MgKHBr2 (space group Pmmm, no. 47) by LDA → minimum optical phonon frequency ω_min at the Γ point (imaginary modes negative) 72.74 cm⁻¹
Al3Ga2In2P7 (space group I-4m2, no. 119), [001] axis strained uniaxially by -3% by LDA → CBM effective mass 0.33 m₀
ordered W0.25Mo0.75Se2 (space group P-6m2, no. 187), biaxially strained by +1.5% in the (0001) plane by GFN1-xTB (tight binding) (remark: doubtful: it relaxed to a cell whose proportions differ from the given one's by over 8%) → total energy per atom referenced to zero strain 4.447 meV/atom, average in-plane normal stress (+ tensile, − compressive) 2.354 GPa
NbVLi2O6 (space group Amm2, no. 38) by SevenNet-0 (machine-learned potential) (remark: without LO-TO splitting) → ω_max(Γ) 895 cm⁻¹
AlPO4 (space group I-4), -2.25% biaxial strain in the (001) plane, other dimensions held by GLLB-SC → calculated lowest direct bandgap 10.48 eV
LiKTe (space group P4/nmm, no. 129), biaxially strained by -1.5% in the (001) plane by r²SCAN+D3(BJ) → calculated lowest direct bandgap 3.223 eV
Co12MoNb3 (space group P4/mmm, no. 123), biaxially strained by +1% in the (001) plane by SevenNet-0 (machine-learned potential) → volume per atom 12.1 A^3/atom
zirconium orthosilicate (space group F-43m, no. 216), keeping the TiSiO4 lattice by PBE0 → calculated energy band gap 7.38 eV [experiment: unstrained ZrSiO4 (amorphous): band gap = 6.0 eV]
SnSi3CGe3 (space group Cm, no. 8), biaxially strained by +0.75% in the (010) plane by PBEsol → calculated energy band gap 0.00 eV
VTi5O10 (space group Amm2, no. 38), biaxially strained by +3% in the (001) plane by r²SCAN → net magnetization 0.26 μB/atom
ordered MnZr0.5Ti0.5O3 (space group R3, no. 146) by PBEsol (remark: doubtful) → CBM effective mass 1.95 m₀
TiPdSi2 (space group P21/m) by PBE → DOS near E_F (about ±0.2 eV) 0.329 states/eV per atom
ordered ZnS0.5Te0.5 (space group P-4m2, no. 115), biaxially strained by -2% in the (001) plane by PBE → unit-cell parameter a 4.039 Å, lattice parameter c 5.924 Å, density 4.990 g/cm³, mean NN distance 2.455 Å, shortest Zn nearest-neighbour distance 2.402 Å, longest Zn bond length in the first coordination shell 2.615 Å
Nb2TaSb3 (space group Cm, no. 8) by PBE → ΔH_f -0.09 eV/atom
YInAl2N4 (space group R3m) by WC (remark: doubtful: it includes the strain energy of another functional's geometry) → ΔH_f -1.10 eV/atom
MoTiC (space group R3m, no. 160) by MACE-MPA-0 (machine-learned potential) → minimum optical phonon frequency ω_min at the Γ point (imaginary modes negative) 152.9 cm⁻¹
PdCuNiSn (space group F-43m), at 2.5 GPa by vdW-DF → volume per atom 15.6 A^3/atom
PdPtSi2 (space group Pmc21, no. 26), [010]–[100] shear strain: +4.5% by SCAN → DOS near E_F (about ±0.2 eV) 0.251 states/eV per atom
Sn2Ni2CuAu3 (space group Amm2, no. 38), [100] axis strained uniaxially by -2.4% by PBEsol → volume per atom 16.3 A^3/atom
Re3TiS4Te4 (space group R3m, no. 160) by PBE → DOS near E_F (about ±0.4 eV) 0.479 states/eV per atom
cubic CsSnI3 (space group Pm-3m), -1.6% biaxial strain in the (111) plane by PBEsol → average in-plane normal stress (+ tensile, − compressive) -0.317 GPa
SnGeO3 (space group C2/m, no. 12), biaxially strained by +0.75% in the (001) plane by PET-OMat-S+D3(BJ) (machine-learned potential) → volume per atom 13.7 A^3/atom
alpha-bismuth triselenide by PBE+D3(BJ) → minimum optical phonon frequency ω_min at the Γ point (imaginary modes negative) 43.56 cm⁻¹
SnSiO4 (space group P-421m), on the lattice of SnGeO4 by PET-MAD-S 1.6+D3(BJ) (machine-learned potential) → elastic stiffness constant C44 110.0 GPa, polycrystalline Poisson's ratio ν (Hill average) 0.200, polycrystalline longitudinal sound velocity 7.417 km s⁻¹, transverse wave speed c_T in a polycrystalline solid 4.544 km s⁻¹, θ_D from the mean sound velocity 680.1 K
MoTiLi2O6 (space group R3, no. 146) by PBE → hole effective mass (harmonic mean over directions) 2.121 m₀
ordered Mg0.5Cd0.5S0.5Se0.5 (space group P3m1, no. 156), biaxially strained by -1.2% in the (10-10) plane by vdW-DF-cx → calculated lowest direct bandgap 1.501 eV
Ta2ScLaO8 (space group I-4, no. 82) by PBE → ΔH_f -3.14 eV/atom
ordered CdS0.5Se0.5 (space group R3m, no. 160) by LDA → calculated lowest direct bandgap 0.444 eV
ordered In0.5Al0.5P0.5As0.5 (space group Pmm2, no. 25), biaxially strained by -3% in the (001) plane by PBEsol → minimum optical phonon frequency ω_min at the Γ point (imaginary modes negative) 71.02 cm⁻¹
NiPtRu2 (space group P2/m, no. 10) by optB88-vdW → DOS near E_F (about ±0.2 eV) 1.557 states/eV per atom, average band velocity magnitude at E_F 3.019 10⁵ m/s
Cd4S3Se (space group Pmm2) by MACE-MPA-0 (machine-learned potential) (remark: without LO-TO splitting) → ω_max(Γ) 264 cm⁻¹
Sn2Rb2O5 (space group P4/mmm, no. 123) by PBE → DOS near E_F (about ±0.2 eV) 0.102 states/eV per atom